First-principles data

Np1 Te1 in Fm3̄m, no. 225, (1 1 0) slab, slab thickness = 10.8 Å
functional: HSE06
work function: 3.05 eV

Fe2 Ni1 Pt1 in I4̄m2, no. 119, (1 0 0) slab, slab thickness = 5.5 Å
functional: r²SCAN
work function: 4.62 eV

Au2 Tm1 in I4/mmm, no. 139, (0 0 1) slab, slab thickness = 4.5 Å
functional: r²SCAN
work function: 4.32 eV

Mo1 Nb2 W1 in Fm3̄m, no. 225, (1 1 0) slab, slab thickness = 4.5 Å
functional: r²SCAN
work function: 4.47 eV

Al2 Ni1 Ta1 in P4/mmm, no. 123, (1 1 0) slab, slab thickness = 6.0 Å
functional: GGA-PBEsol
work function: 4.51 eV

Hf2 S1 Se5 Ta1, point defect Va_Hf× (next to 2 S and 4 Se) in a sheet, 27-site supercell
functional: r²SCAN+D3(BJ)+SOC
remark: doubtful
work function: 5.95 eV

Co1 Ni3 Pd1 in R3m, no. 160, (112̄0) slab, slab thickness = 3.8 Å
functional: GGA-PBEsol
work function: 4.65 eV

Co3 Cu3 Ni1 in I4mm, no. 107, (1 0 0) slab, slab thickness = 3.7 Å
functional: r²SCAN
work function: 4.23 eV